Calculated properties

Compound & Space group & System & Theory & Remark & Result \\
\hline
wurtzite aluminum nitride & - & V$_{\mathrm{Al}}$-Y$_{\mathrm{Al}}$ complex, ground-state structure at each charge state q & HSE06 & its two charges lie on unlike sites or axes; not checked against measurements & transition level above the valence band top at a hydrostatic volume change of -1.5% (-1/-2) 2.278 eV; transition level above the valence band top at a hydrostatic volume change of +1.5% (-1/-2) 2.315 eV; transition level above the valence band top at -2% biaxial strain in the (001) plane (-1/-2) 2.283 eV; transition level above the valence band top at +2% biaxial strain in the (001) plane (-1/-2) 2.194 eV; transition level above the valence band top at -1% strain under uniaxial stress along [100] in the most favourable orientation (-1/-2) 2.326 eV; transition level above the valence band top at +1% strain under uniaxial stress along [100] in the most favourable orientation (-1/-2) 2.292 eV \\
β-Ga2O3 & C2/m & C on O's site, in its lowest form at each charge & HSE06 & the supercell may bias an open shell's anisotropy; not checked against measurements & transition level above the valence band top at a hydrostatic volume change of -1.5% (0/-1) 3.703 eV; transition level above the valence band top at a hydrostatic volume change of +1.5% (0/-1) 3.691 eV; transition level above the valence band top at -2% biaxial strain in the (001) plane (0/-1) 3.483 eV; transition level above the valence band top at +2% biaxial strain in the (001) plane (0/-1) 3.769 eV; transition level above the valence band top at -1% strain under uniaxial stress along [100] (0/-1) 3.622 eV; transition level above the valence band top at +1% strain under uniaxial stress along [100] (0/-1) 3.767 eV \\
baddeleyite-type hafnium oxide & - & Sn$_{\mathrm{Hf}}$ defect, ground-state structure at each charge state q & HSE06 & the supercell may bias an open shell's anisotropy; not checked against measurements & transition level above the valence band top at a hydrostatic volume change of -1.5% (+1/0) 0.172 eV; transition level above the valence band top at a hydrostatic volume change of +1.5% (+1/0) 0.206 eV; transition level above the valence band top at -2% biaxial strain in the (001) plane (+1/0) 0.181 eV; transition level above the valence band top at +2% biaxial strain in the (001) plane (+1/0) 0.242 eV; transition level above the valence band top at -1% strain under uniaxial stress along [100] (+1/0) 0.188 eV; transition level above the valence band top at +1% strain under uniaxial stress along [100] (+1/0) 0.184 eV \\
hexagonal lanthanum oxide & - & V$_{\mathrm{O}}$-Ge$_{\mathrm{La}}$ complex, ground-state structure at each charge state q & HSE06 & not checked against measurements & transition level above the valence band top at a hydrostatic volume change of -1.5% (+1/-1) 4.131 eV; transition level above the valence band top at a hydrostatic volume change of +1.5% (+1/-1) 4.077 eV; transition level above the valence band top at -2% biaxial strain in the (001) plane (+1/-1) 4.300 eV; transition level above the valence band top at +2% biaxial strain in the (001) plane (+1/-1) 3.819 eV; transition level above the valence band top at -1% strain under uniaxial stress along [100] in the most favourable orientation (+1/-1) 4.093 eV; transition level above the valence band top at +1% strain under uniaxial stress along [100] in the most favourable orientation (+1/-1) 4.066 eV \\
HfSiO4 & I41/amd & B on Si's site, in its lowest form at each charge & HSE06 & the supercell may bias an open shell's anisotropy; not checked against measurements & transition level above the valence band top at a hydrostatic volume change of -1.5% (0/-1) 1.151 eV; transition level above the valence band top at a hydrostatic volume change of +1.5% (0/-1) 1.182 eV; transition level above the valence band top at -2% biaxial strain in the (001) plane (0/-1) 1.088 eV; transition level above the valence band top at +2% biaxial strain in the (001) plane (0/-1) 1.226 eV; transition level above the valence band top at -1% strain under uniaxial stress along [100] in the most favourable orientation (0/-1) 1.182 eV; transition level above the valence band top at +1% strain under uniaxial stress along [100] in the most favourable orientation (0/-1) 1.217 eV \\
α-quartz silica & - & As$_{\mathrm{O}}$ defect, ground-state structure at each charge state q & HSE06 & the spin is unsure; the supercell may bias an open shell's anisotropy; not checked against measurements & transition level above the valence band top at a hydrostatic volume change of -1.5% (+1/0) 2.557 eV; transition level above the valence band top at a hydrostatic volume change of +1.5% (+1/0) 2.466 eV; transition level above the valence band top at -2% biaxial strain in the (001) plane (+1/0) 2.658 eV; transition level above the valence band top at +2% biaxial strain in the (001) plane (+1/0) 2.329 eV; transition level above the valence band top at -1% strain under uniaxial stress along [100] in the most favourable orientation (+1/0) 2.568 eV; transition level above the valence band top at +1% strain under uniaxial stress along [100] in the most favourable orientation (+1/0) 2.493 eV \\
HfZrO4 & Pc & C on O's site, an ordered alloy, in its lowest form at each charge & HSE06 & the supercell may bias an open shell's anisotropy; not checked against measurements & transition level above the valence band top at a hydrostatic volume change of -1.5% (+3/+2) 2.895 eV; transition level above the valence band top at a hydrostatic volume change of +1.5% (+3/+2) 2.992 eV; transition level above the valence band top at -2% biaxial strain in the (001) plane (+3/+2) 2.737 eV; transition level above the valence band top at -1% strain under uniaxial stress along [100] (+3/+2) 2.896 eV; transition level above the valence band top at +1% strain under uniaxial stress along [100] (+3/+2) 2.980 eV \\
3C-silicon carbide & - & Fe$_{\mathrm{Si}}$ defect, ground-state structure at each charge state q & HSE06 & not checked against measurements & transition level above the valence band top at a hydrostatic volume change of -1.5% (0/-1) 1.019 eV; transition level above the valence band top at a hydrostatic volume change of +1.5% (0/-1) 0.958 eV; transition level above the valence band top at -2% biaxial strain in the (001) plane in the most favourable orientation (0/-1) 1.055 eV; transition level above the valence band top at +2% biaxial strain in the (001) plane in the most favourable orientation (0/-1) 0.927 eV; transition level above the valence band top at +1% strain under uniaxial stress along [110] in the most favourable orientation (0/-1) 0.966 eV \\
wurtzite GaN & P63mc & As on N's site next to F on N's site, in its lowest form at each charge & HSE06 & its two charges lie on unlike sites or axes; not checked against measurements & transition level above the valence band top at a hydrostatic volume change of -1.5% (+2/0) 2.216 eV; transition level above the valence band top at a hydrostatic volume change of +1.5% (+2/0) 2.229 eV; transition level above the valence band top at -2% biaxial strain in the (001) plane (+2/0) 2.025 eV; transition level above the valence band top at +2% biaxial strain in the (001) plane (+2/0) 2.260 eV; transition level above the valence band top at -1% strain under uniaxial stress along [100] in the most favourable orientation (+2/0) 2.109 eV; transition level above the valence band top at +1% strain under uniaxial stress along [100] in the most favourable orientation (+2/0) 2.185 eV \\
cubic Y2O3 & Ia-3 & Mn incorporated on the Y sublattice, lowest-energy configuration for each charge state & HSE06 & the supercell may bias an open shell's anisotropy; not checked against measurements & transition level above the valence band top at a hydrostatic volume change of -1.5% (+1/0) 2.059 eV; transition level above the valence band top at a hydrostatic volume change of +1.5% (+1/0) 1.865 eV; transition level above the valence band top at -2% biaxial strain in the (001) plane in the most favourable orientation (+1/0) 1.986 eV; transition level above the valence band top at +2% biaxial strain in the (001) plane in the most favourable orientation (+1/0) 1.646 eV; transition level above the valence band top at -1% strain under uniaxial stress along [110] in the most favourable orientation (+1/0) 1.929 eV; transition level above the valence band top at +1% strain under uniaxial stress along [110] in the most favourable orientation (+1/0) 1.904 eV \\
diamond cubic silicon & Fd$\bar{3}$m & Hf$_{\mathrm{i}}$ defect, ground-state structure at each charge state q & HSE06 & the spin is unsure & transition level above the valence band top at a hydrostatic volume change of -1.5% (+2/+1) 0.319 eV; transition level above the valence band top at a hydrostatic volume change of +1.5% (+2/+1) 0.362 eV; transition level above the valence band top at -2% biaxial strain in the (001) plane in the most favourable orientation (+2/+1) 0.240 eV; transition level above the valence band top at +2% biaxial strain in the (001) plane in the most favourable orientation (+2/+1) 0.234 eV; transition level above the valence band top at -1% strain under uniaxial stress along [110] in the most favourable orientation (+2/+1) 0.264 eV; transition level above the valence band top at +1% strain under uniaxial stress along [110] in the most favourable orientation (+2/+1) 0.318 eV \\
m-zirconia & - & V$_{\mathrm{O}}$-C$_{\mathrm{O}}$ complex, ground-state structure at each charge state q & HSE06 & the supercell may bias an open shell's anisotropy; its two charges lie on unlike sites or axes; not checked against measurements & transition level above the valence band top at a hydrostatic volume change of -1.5% (-1/-2) 4.773 eV; transition level above the valence band top at a hydrostatic volume change of +1.5% (-1/-2) 4.719 eV; transition level above the valence band top at -2% biaxial strain in the (001) plane (-1/-2) 4.897 eV; transition level above the valence band top at +2% biaxial strain in the (001) plane (-1/-2) 4.643 eV; transition level above the valence band top at -1% strain under uniaxial stress along [100] (-1/-2) 4.802 eV; transition level above the valence band top at +1% strain under uniaxial stress along [100] (-1/-2) 4.686 eV \\
c-indium oxide & - & Ni$_{\mathrm{In}}$ defect, ground-state structure at each charge state q & HSE06 & the supercell may bias an open shell's anisotropy; not checked against measurements & transition level above the valence band top at a hydrostatic volume change of -1.5% (0/-1) 1.544 eV; transition level above the valence band top at a hydrostatic volume change of +1.5% (0/-1) 1.384 eV; transition level above the valence band top at -2% biaxial strain in the (001) plane in the most favourable orientation (0/-1) 1.567 eV; transition level above the valence band top at +2% biaxial strain in the (001) plane in the most favourable orientation (0/-1) 1.393 eV; transition level above the valence band top at -1% strain under uniaxial stress along [110] in the most favourable orientation (0/-1) 1.514 eV; transition level above the valence band top at +1% strain under uniaxial stress along [110] in the most favourable orientation (0/-1) 1.471 eV \\
cubic scandium oxide & Ia$\bar{3}$ & N$_{\mathrm{O}}$ defect, ground-state structure at each charge state q & HSE06 & the supercell may bias an open shell's anisotropy; not checked against measurements & transition level above the valence band top at a hydrostatic volume change of -1.5% (0/-1) 2.210 eV; transition level above the valence band top at a hydrostatic volume change of +1.5% (0/-1) 2.179 eV; transition level above the valence band top at -2% biaxial strain in the (001) plane in the most favourable orientation (0/-1) 2.212 eV; transition level above the valence band top at +2% biaxial strain in the (001) plane in the most favourable orientation (0/-1) 2.104 eV; transition level above the valence band top at -1% strain under uniaxial stress along [110] in the most favourable orientation (0/-1) 2.192 eV; transition level above the valence band top at +1% strain under uniaxial stress along [110] in the most favourable orientation (0/-1) 2.180 eV \\
zinc blende gallium phosphide & - & V$_{\mathrm{Ga}}$ defect, ground-state structure at each charge state q & HSE06 & not checked against measurements & transition level above the valence band top at a hydrostatic volume change of -1.5% (-2/-3) 1.109 eV; transition level above the valence band top at a hydrostatic volume change of +1.5% (-2/-3) 1.130 eV; transition level above the valence band top at +2% biaxial strain in the (001) plane in the most favourable orientation (-2/-3) 1.014 eV; transition level above the valence band top at -1% strain under uniaxial stress along [110] in the most favourable orientation (-2/-3) 1.083 eV; transition level above the valence band top at +1% strain under uniaxial stress along [110] in the most favourable orientation (-2/-3) 1.108 eV \\
IGZO & P2/m & Zn$_{\mathrm{Ga}}$-W$_{\mathrm{In}}$ complex, cations ordered, energetically most favourable configuration at each charge & HSE06 & the supercell may bias an open shell's anisotropy; not checked against measurements & transition level above the valence band top at a hydrostatic volume change of -1.5% (+2/+1) 2.318 eV; transition level above the valence band top at a hydrostatic volume change of +1.5% (+2/+1) 2.493 eV; transition level above the valence band top at -2% biaxial strain in the (001) plane (+2/+1) 2.606 eV; transition level above the valence band top at +2% biaxial strain in the (001) plane (+2/+1) 2.316 eV; transition level above the valence band top at -1% strain under uniaxial stress along [100] (+2/+1) 2.403 eV; transition level above the valence band top at +1% strain under uniaxial stress along [100] (+2/+1) 2.417 eV \\
rhombohedral perovskite lanthanum aluminate & - & Cu$_{\mathrm{Al}}$ defect, ground-state structure at each charge state q & HSE06 & rough, as the host's stress is far from linear; the supercell may bias an open shell's anisotropy; not checked against measurements & transition level above the valence band top at a hydrostatic volume change of -1.5% (0/-1) 2.051 eV; transition level above the valence band top at a hydrostatic volume change of +1.5% (0/-1) 1.863 eV; transition level above the valence band top at +2% biaxial strain in the (001) plane (0/-1) 1.665 eV; transition level above the valence band top at -1% strain under uniaxial stress along [100] in the most favourable orientation (0/-1) 1.871 eV; transition level above the valence band top at +1% strain under uniaxial stress along [100] in the most favourable orientation (0/-1) 1.873 eV \\
anatase TiO2 & I41/amd & vacancy of Ti, in its lowest form at each charge & HSE06 & a doubtful state; the supercell may bias an open shell's anisotropy; not checked against measurements & transition level above the valence band top at a hydrostatic volume change of -1.5% (0/-4) 1.856 eV; transition level above the valence band top at -2% biaxial strain in the (001) plane (0/-4) 2.069 eV; transition level above the valence band top at -1% strain under uniaxial stress along [100] in the most favourable orientation (0/-4) 1.913 eV \\
zinc blende SiGe & F$\bar{4}$3m & V$_{\mathrm{Si}}$-V$_{\mathrm{Ge}}$ complex, ordered alloy, lowest-energy configuration for each charge state & HSE06 & the spin is unsure; not checked against measurements & transition level above the valence band top at a hydrostatic volume change of -1.5% (-2/-3) 0.995 eV \\
C & Fd-3m & As on C's site next to O on C's site, in its lowest form at each charge & HSE06 & the pair may not be bound & transition level above the valence band top at a hydrostatic volume change of -1.5% (+2/+1) 0.299 eV; transition level above the valence band top at a hydrostatic volume change of +1.5% (+2/+1) 0.381 eV; transition level above the valence band top at -1% strain under uniaxial stress along [110] in the most favourable orientation (+2/+1) 0.059 eV; transition level above the valence band top at +1% strain under uniaxial stress along [110] in the most favourable orientation (+2/+1) 0.256 eV \\
diamond-cubic Ge & Fd-3m & B on Ge's site next to interstitial F, in its lowest form at each charge & HSE06 & the pair may not be bound & transition level above the valence band top at a hydrostatic volume change of -1.5% (0/-2) 0.637 eV; transition level above the valence band top at -2% biaxial strain in the (001) plane in the most favourable orientation (0/-2) 0.508 eV; transition level above the valence band top at -1% strain under uniaxial stress along [110] in the most favourable orientation (0/-2) 0.615 eV \\
beta-silicon nitride & P6$_{3}$/m & Ta$_{\mathrm{i}}$ defect, ground-state structure at each charge state q & HSE06 & the supercell may bias an open shell's anisotropy; not checked against measurements & transition level above the valence band top at a hydrostatic volume change of -1.5% (+2/+1) 3.120 eV; transition level above the valence band top at a hydrostatic volume change of +1.5% (+2/+1) 3.125 eV; transition level above the valence band top at -2% biaxial strain in the (001) plane (+2/+1) 2.940 eV; transition level above the valence band top at +2% biaxial strain in the (001) plane (+2/+1) 3.285 eV; transition level above the valence band top at -1% strain under uniaxial stress along [100] in the most favourable orientation (+2/+1) 3.059 eV; transition level above the valence band top at +1% strain under uniaxial stress along [100] in the most favourable orientation (+2/+1) 3.094 eV \\